Simulation summary

According to r2SCAN+U, SrFeO₃ (C2/m, No. 12) has a spin polarization of the current of 100 %.
According to r2SCAN+rVV10, Fr₂KCu₂Cl₆ (C2/m, No. 12) has a spin polarization of the current of -100 %.
According to r2SCAN+rVV10, Sr₂U₃S₈ (C2/m, No. 12) has a spin polarization of the current of 100 %.
At the r2SCAN+U level, Cu3SnBr2F6 (C2/m) shows a spin polarization of the current of -94 %.
At the r2SCAN+rVV10 level, K₂U₂NpS₆ (C2/m, No. 12) shows a spin polarization of the current of 100 %.
At the DFT-r2SCAN level, EuTc(PO4)2 (C2/m) shows a spin polarization of the current of 100 %.
According to r2SCAN+rVV10, K3CeU3S8 (R-3m) has a spin polarization of the current of 100 %.
According to DFT-r2SCAN, Ag₂AuF₆ (P2₁/c, No. 14) has a spin polarization of the current of -100 %.
According to DFT-r2SCAN, Li₂YbNb₂O₇ (Imm2, No. 44) has a spin polarization of the current of 19 %.
According to r2SCAN+rVV10, AgSBr₃ (P-1, No. 2) has a spin polarization of the current of 30 %.
At the DFT-r2SCAN level, La₂YB₁₀O₁₉ (C2, No. 5) shows a spin polarization of the current of 100 %.
According to r2SCAN+rVV10, PaHICl (R3m, No. 160) has a spin polarization of the current of 100 %.
At the r2SCAN+rVV10 level, C₄H₅EuN₂O₇S (P2₁/c, No. 14) shows a spin polarization of the current of 28 %.
At the r2SCAN+U level, Ce₃Th₃O₁₁ (Pm, No. 6) shows a spin polarization of the current of 100 %.
According to r2SCAN+rVV10, K₂U₂TiTe₆ (C2/m, No. 12) has a spin polarization of the current of 100 %.
At the DFT-r2SCAN level, Rb₃Na₂MgF₉ (P-3m1, No. 164) shows a spin polarization of the current of -100 %.
At the r2SCAN+rVV10 level, K₃Ce₃PuS₈ (R-3m, No. 166) shows a spin polarization of the current of 100 %.
According to DFT-r2SCAN, Rb₂SrZn₃F₁₂ (R-3m, No. 166) has a spin polarization of the current of -100 %.
According to r2SCAN+rVV10, EuSn₂Br₆ (R-3m, No. 166) has a spin polarization of the current of -9 %.
At the r2SCAN+rVV10 level, RbCuTiTe2Se (P21/m) shows a spin polarization of the current of 2 %.
According to r2SCAN+U, RbSrPu2I8 (P2/m) has a spin polarization of the current of 100 %.
At the r2SCAN+rVV10 level, Tl3Ce2VSe6 (C2/m) shows a spin polarization of the current of 100 %.
According to DFT-r2SCAN, BaRhAsF (P4/nmm, No. 129) has a spin polarization of the current of 28 %.
According to r2SCAN+U, Mg₁₄NiCrO₁₆ (P4/mmm, No. 123) has a spin polarization of the current of 12 %.
According to DFT-r2SCAN, Cs2Mg3ScF12 (R-3m) has a spin polarization of the current of -100 %.
At the r2SCAN+rVV10 level, Rb₃CaCe₃S₈ (R-3m, No. 166) shows a spin polarization of the current of 100 %.
At the r2SCAN+U level, SrLa₂Mn₂O₇ (I4mm, No. 107) shows a spin polarization of the current of 100 %.
According to DFT-r2SCAN, LaSe₂F (Imma, No. 74) has a spin polarization of the current of 0.0 %.
According to DFT-r2SCAN, RbMn₄S₈ (R-3m, No. 166) has a spin polarization of the current of -43 %.
At the DFT-r2SCAN level, K8Rh3O8 (C2/m) shows a spin polarization of the current of 100 %.
At the r2SCAN+rVV10 level, Cs3LiU2Se6 (C2/m) shows a spin polarization of the current of 100 %.
According to r2SCAN+rVV10, RbAmSe₄ (P4/nbm, No. 125) has a spin polarization of the current of 15 %.